crystal & symmetry & case & method & result \\
\hline
Al2CoPt2FeMn2 & P-4m2 & - & GGA-PBEsol & lowest Γ-point phonon frequency excluding acoustic modes (imaginary reported as negative) 86.11 1/cm \\
Ti4NiGaN2 (titanium nickel gallium nitride) & P-6m2 & -1% [1-100] uniaxial strain & GGA-PBEsol & N(E) within ~0.2 eV of EF 0.702 states/eV per atom; strain energy 1.037 meV per atom; uniaxial stress (+ tensile, − compressive) -2.552 GPa \\
Rb2MgIBr3 & Immm & at 1.5 GPa & GGA-PBEsol & lowest photon energy hν with α ≥ 10 μm⁻¹ 4.915 eV; optical reflectivity at a wavelength of 589 nm 10.23 %; refractive index at 589 nm 1.941; extinction coefficient k at 589 nm 0.000; refractive index at 193 nm 2.601; extinction coefficient k at 193 nm 1.014 \\
Fe3Al2Si (iron aluminum silicide) & P-3m1 & - & GGA-PBEsol & transverse elastic wave velocity in the polycrystal 4.542 km s⁻¹; Debye temperature from elastic wave velocities 675.8 K \\